compound	symmetry	theory	remark	formation energy [eV/atom]	experimental value
In2SSe2	P3m1	PBEsol	doubtful: it includes the strain energy of another functional's geometry	-0.50	-
Au4In2Pd3Sb3	P3m1	MACE-MPA-0 (machine-learned potential)	-	-0.03	-
VCoNiSi3	R3m	r2SCAN	-	-0.43	-
beta-HgS	F-43m	LDA	-	-0.36	formation enthalpy -12.9 kcal/mol (metacinnabar)
In4AlBP6	P3m1	PET-OMAD-S (machine-learned potential)	-	-0.07	-
AlB5N6	Amm2	r2SCAN+D3(BJ)	doubtful: it includes the strain energy of another functional's geometry	-1.17	-
SnGe3Si2N8	Pm	PBE	doubtful	-0.19	-
PtGeSi	I-4m2	LDA	doubtful: it includes the strain energy of another functional's geometry	-0.04	-
MgFeO2	R-3m	LDA	doubtful: it includes the strain energy of another functional's geometry	-2.07	-
K2ZnVO4	Cmc2_1	PBE+U	-	-2.08	-
Sr2Mn3In4Pb	P-4m2	PBE	-	0.04	-
CaSrHf2O6	P4/mmm	LDA	doubtful: it includes the strain energy of another functional's geometry	-3.61	-
ScGaAlN3	P3m1	MACE-MPA-0+D3(BJ) (machine-learned potential)	-	-1.20	-
IrNi2	I4/mcm	PBE	-	0.36	-
NbW3Te8	Pmm2	rev-vdW-DF2	-	-0.14	-
Cu2SnTe3	Cc	MACE-MPA-0 (machine-learned potential)	-	-0.17	Cu2SnTe3 (phase not stated): formation enthalpy -0.205 eV/atom (298 K, EMF)